Mg$_{4}$Sb$_{2}$O$_{9}$ (space group No. 165) (T = 600 K) was studied in DFT (r2SCAN), where its lattice thermal conductivity κ$_{L}$ in the a direction equals 5.1 W/(m·K), its phonon thermal conductivity along b equals 5.1 W/(m·K) and its c-axis phonon thermal conductivity k$_{ph}$ equals 5.2 W/(m·K).

K5Hf2F13 (space group C2/m) (at 300 K) was studied in DFT (r2SCAN), where its phonon thermal conductivity equals 0.96 W/(m·K), its lattice thermal conductivity without isotope scattering equals 0.96 W/(m·K), its κ$_{L}$ at 100 nm grain size equals 0.86 W/(m·K), its lattice heat diffusivity equals 0.45 mm²/s, its constant-volume heat capacity equals 2.16 MJ/(m³ K) and its heat-capacity-weighted anharmonic phonon linewidth as a percentage of frequency equals 6.9.

gallium selenide (GaSe) (space group No. 12) (T = 600 K) was studied in r2SCAN+rVV10, where its lattice thermal conductivity κ$_{L}$ in the a direction equals 1.5 W/(m·K), its phonon thermal conductivity along b equals 7.0 W/(m·K) and its c-axis phonon thermal conductivity k$_{ph}$ equals 1.9 W/(m·K).

BiMg$_{2}$O$_{2}$(PO$_{4}$) (space group No. 62) (T = 600 K) was studied in DFT (r2SCAN), where its phonon thermal conductivity equals 2.2 W/(m·K), its lattice thermal conductivity without isotope scattering equals 2.2 W/(m·K), its κ$_{L}$ at 100 nm grain size equals 1.9 W/(m·K), its lattice heat diffusivity equals 0.72 mm²/s, its constant-volume heat capacity equals 3.01 MJ/(m³ K) and its heat-capacity-weighted anharmonic phonon linewidth as a percentage of frequency equals 5.9.

the Zr-Fe-Rh-Al compound ZrFeRhAl (space group No. 216) (T = 300 K) was studied in DFT (r2SCAN), where its phonon thermal conductivity equals 19 W/(m·K), its lattice thermal conductivity without isotope scattering equals 19 W/(m·K), its κ$_{L}$ at 100 nm grain size equals 11 W/(m·K), its lattice heat diffusivity equals 7.3 mm²/s, its constant-volume heat capacity equals 2.56 MJ/(m³ K) and its heat-capacity-weighted anharmonic phonon linewidth as a percentage of frequency equals 0.43.

WMoTe$_{2}$S$_{2}$ (space group No. 187) (T = 300 K) was studied in r2SCAN+rVV10, where its phonon thermal conductivity equals 38 W/(m·K), its lattice thermal conductivity without isotope scattering equals 45 W/(m·K), its κ$_{L}$ at 100 nm grain size equals 15 W/(m·K), its lattice heat diffusivity equals 22 mm²/s, its constant-volume heat capacity equals 1.74 MJ/(m³ K) and its heat-capacity-weighted anharmonic phonon linewidth as a percentage of frequency equals 0.35.

Within DFT (r2SCAN), silver magnesium indium sulfide (AgMg$_{2}$InS$_{4}$) (space group No. 121) (T = 300 K) is found to have a phonon thermal conductivity of 3.1 W/(m·K), a lattice thermal conductivity without isotope scattering of 3.2 W/(m·K), a κ$_{L}$ at 100 nm grain size of 2.0 W/(m·K), a lattice heat diffusivity of 2.0 mm²/s, a constant-volume heat capacity of 1.58 MJ/(m³ K) and a heat-capacity-weighted anharmonic phonon linewidth as a percentage of frequency of 2.1.

SrZnOTe (space group No. 186) (T = 300 K) was studied in DFT (r2SCAN), where its phonon thermal conductivity equals 4.7 W/(m·K), its lattice thermal conductivity without isotope scattering equals 4.8 W/(m·K), its κ$_{L}$ at 100 nm grain size equals 3.2 W/(m·K), its lattice heat diffusivity equals 2.9 mm²/s, its constant-volume heat capacity equals 1.62 MJ/(m³ K) and its heat-capacity-weighted anharmonic phonon linewidth as a percentage of frequency equals 1.5.

Within r2SCAN+rVV10, Al$_{3}$Te$_{3}$I (space group No. 62) (T = 300 K) is found to have a phonon thermal conductivity of 2.4 W/(m·K), a lattice thermal conductivity without isotope scattering of 2.5 W/(m·K), a κ$_{L}$ at 100 nm grain size of 1.8 W/(m·K), a lattice heat diffusivity of 2.1 mm²/s, a constant-volume heat capacity of 1.16 MJ/(m³ K) and a heat-capacity-weighted anharmonic phonon linewidth as a percentage of frequency of 0.91.

AlGaSrSe4 (space group P4/nbm) (at 300 K) was studied in r2SCAN+rVV10, where its phonon thermal conductivity equals 2.9 W/(m·K), its lattice thermal conductivity without isotope scattering equals 2.9 W/(m·K), its κ$_{L}$ at 100 nm grain size equals 2.0 W/(m·K), its lattice heat diffusivity equals 2.0 mm²/s, its constant-volume heat capacity equals 1.46 MJ/(m³ K) and its heat-capacity-weighted anharmonic phonon linewidth as a percentage of frequency equals 1.2.

Y$_{4}$TiSi$_{2}$O$_{9}$F$_{6}$ (space group No. 63) (T = 300 K) was studied in DFT (r2SCAN), where its phonon thermal conductivity equals 4.4 W/(m·K), its lattice thermal conductivity without isotope scattering equals 4.4 W/(m·K), its κ$_{L}$ at 100 nm grain size equals 3.2 W/(m·K), its lattice heat diffusivity equals 1.8 mm²/s, its constant-volume heat capacity equals 2.46 MJ/(m³ K) and its heat-capacity-weighted anharmonic phonon linewidth as a percentage of frequency equals 1.9.

potassium gold selenide (KAuSe$_{2}$) (space group No. 127) (T = 300 K) was studied in r2SCAN+rVV10, where its phonon thermal conductivity equals 3.1 W/(m·K), its lattice thermal conductivity without isotope scattering equals 3.1 W/(m·K), its κ$_{L}$ at 100 nm grain size equals 2.4 W/(m·K), its lattice heat diffusivity equals 2.1 mm²/s, its constant-volume heat capacity equals 1.48 MJ/(m³ K) and its heat-capacity-weighted anharmonic phonon linewidth as a percentage of frequency equals 2.6.